DFT results

Q: What does r2SCAN give for La2PtCu (Amm2)?
A: The reflectance dip wavelength is 460 nm and the reflectance at the local minimum of the reflection spectrum is 38 %.